Simulation summary

4H-SiC, Si-site vanadium next to a C-on-Si antisite defect, 4H polytype, charge 0, spin 1/2, on the quasi-cubic site of Si and the quasi-cubic site of Si, about C1 symmetry, nucleus: Si with 4 C at 1.87 to 1.89 Å, 3.06 Å from the atom with the most spin / hybrid DFT (HSE06) (remark: the isotropic part lacks core polarization) / eigenvalue of A(²⁹Si) closest to zero -33.3 MHz / ²⁹Si A-tensor principal component of second-largest magnitude -33.9 MHz / ²⁹Si A-tensor eigenvalue of greatest magnitude -40.0 MHz
sinoite (Si<sub>2</sub>N<sub>2</sub>O), C-C pair (CN–CN), charge -1, spin 1/2, about C1 symmetry, nucleus: N with 3 Si at 1.71 to 1.75 Å, 5.53 Å from the atom with the most spin / hybrid DFT (HSE06) / ¹⁴N A-tensor eigenvalue of smallest magnitude 4.27 MHz / ¹⁴N A-tensor eigenvalue of intermediate magnitude 4.31 MHz / principal ¹⁴N hyperfine coupling constant of largest magnitude 6.19 MHz / part of the ¹⁴N hyperfine constant a<sub>iso</sub> due to core-electron spin polarization -0.48 MHz
Si<sub>2</sub>Cl<sub>6</sub> on NiSi(111) with mixed Ni/Si termination and an iPr-dad precoverage of 0.6 per nm², 1.54 nm² cell, iPr-dad: 1,4-diisopropyl-1,4-diazabutadiene / rev-vdW-DF2 / longest chlorine-silicon bond length in the adsorbate 2.06 angstrom / internal Si-Si bond length of the adsorbate 2.37 angstrom
the reaction N2H4* + Cl* → NH2NH* + HCl* on Rh(100) / r²SCAN+rVV10//rev-vdW-DF2 (remark: the same calculation in rev-vdW-DF2 missed its lab check; only an estimate, as no saddle converged; a reactant or product has no intact minimum) / activation energy relative to the separately adsorbed reactants 1.83 eV
wurtzite ZnO (space group P6<sub>3</sub>mc, no. 186), vacancy-F pair (VZn–FO), spin-polarized, total moment 2 μB at charge state +1 and 1 μB at charge state 0 / DFT (r2SCAN) (remark: one charge would lose its carrier to a band; depends on the cell's size; such values missed their lab check) / photoluminescence linewidth at 0 K for recombination of a conduction-band electron with the defect in charge state +1 0.29 eV
amorphous indium gallium oxide with an atomic In:Ga ratio of 1:5, O atom (bonded to 3 Ga; to 2 Ga without the defect; 3.94 Å from the defect) at interstitial H (charge +1; as a hydroxyl; nearest metals Ga at 2.3 Å, Ga at 2.5 Å, Ga at 2.6 Å, Ga at 3.0 Å and Ga at 3.2 Å) / DFT (r2SCAN) (remark: such values missed their lab check; a learned potential made the glass) / ¹⁷O C_Q 5.57 MHz / η<sub>Q</sub> 0.22
amorphous In-Ga-Zn oxide (In:Ga:Zn = 2:1:3), Zn atom (with a share of the trapped electrons; neighbours O at 2.00, 2.02 and 2.03 Å; nearest metal In at 2.58 Å; 2.36 Å from the defect) at interstitial H (charge -1; as a hydroxyl; nearest metals Zn at 2.4 Å, Ga at 2.4 Å, Zn at 2.4 Å, Zn at 2.7 Å and Ga at 3.1 Å) / r²SCAN ΔSCF (remark: not checked against measurements; a learned potential made the glass; it may ionize in a larger cell; metals trap two of the electrons, and in HSE06 such forms are almost never as stable as charge +1; without the cell's charged background, about 0.2 eV higher per unit of positive charge) / Zn 2p core-level shift (CLS) from the mean Zn binding energy in the pristine film -0.24 eV
monoclinic ZrO<sub>2</sub>, O-site S (SO), charge +3, spin 1/2, on the O site with 3 Zr at a mean 2.09 Å, about C1 symmetry, nucleus: O with 3 Zr at 2.06 to 2.17 Å, 2.54 Å from the atom with the most spin / hybrid DFT (HSE06) (remark: this charge is never the stable one) / ¹⁷O HFC principal value A<sub>ii</sub> (lowest in magnitude) -2.87 MHz / intermediate-magnitude principal value of the ¹⁷O hyperfine tensor -3.07 MHz / largest-magnitude principal value of the ¹⁷O hyperfine tensor -47.0 MHz / core contribution to the ¹⁷O Fermi contact term 12.3 MHz